Calculated properties

A (10-11)-oriented surface of Cs3(B12H12)Br (R-3m) (terminated by a half layer of Cs2Br, with H beneath) was studied in r2SCAN, where its surface energy σ equals 0.26 J/m^2.
A (101)-oriented surface of YSc2InO (P4/mmm) (ScInO-terminated, with YSc beneath) was studied in r2SCAN, where its vacuum work function equals 3.36 eV.
Within r²SCAN with HSE06 band edges, F on O's site in orthorhombic CaTiO3 (Pnma) (site 4c at 0.48 0.25 0.58) (remark: further charges may be stable; By its imaginary polar vibration the perfect crystal would distort at 0 K, and these numbers are for the undistorted form) is found to have a trap level Et − Ev (+1/0) of 3.92 eV and a donor ionization energy (+1/0) of 0.00 eV.
Within r2SCAN, a neutral C vacancy in Nb2CP (P63/mmc) (C-rich) is found to have an energy of formation with atoms fixed at their unrelaxed positions of 1.42 eV and a change in total magnetic moment of 0.0 μ_B.
Sn2P2S6 (R-3) was studied in r²SCAN+rVV10, where its energy per unit area required to peel a layer from the bulk equals 14.2 meV/Å^2, its E_exfoliation equals 54 meV per atom and its monolayer ionization potential equals 5.97 eV.
A (010)-oriented surface of TiV7O12 (P1) (terminated by 1.5 O (out of 2 O), with 2 O, 2 V and Ti beneath and, on the other side, terminated by 0.5 O (out of 2 O), with 2 O, 2 V and 2 V beneath) was studied in r2SCAN, where its averaged surface energy E_surf equals 1.65 J/m^2 and its half the trace of the mean surface stress tensor (tensile positive) equals 1.3 N/m.
Within r²SCAN with HSE06 band edges, an Al_Zn center in ordered ZnSe0.2S0.8 (I-4m2) (site 4e at 0 0 0.4, in the growth that favours it most) is found to have a formation energy (charge +1, Fermi level at VBM) of -1.79 eV, a formation energy (charge 0, Fermi level at VBM) of 1.22 eV and a formation energy (charge -1, Fermi level at VBM) of 4.72 eV.
Within r²SCAN with HSE06 band edges, Zn on Ca's site in Ca2ZnN2 (I4/mmm) (in the growth that favours it most) is found to have a formation energy (charge +2, Fermi level at VBM) of 2.89 eV, a formation energy (charge 0, Fermi level at VBM) of 2.05 eV and a formation energy (charge -2, Fermi level at VBM) of 5.96 eV.